ordered InSb₀.₅As₀.₅ in P4̄m2, no. 115 was studied in HSEsol (remark: doubtful: it includes the strain energy of another functional's geometry), where its ΔE_mix vs. F4̄3m InSb and F4̄3m InAs equals 24.73 meV per atom. ordered InSb₀.₂₅As₀.₇₅ in P4̄3m, no. 215 was studied in PBE, where its ΔE_mix vs. F4̄3m InSb and F4̄3m InAs equals 16.85 meV per atom.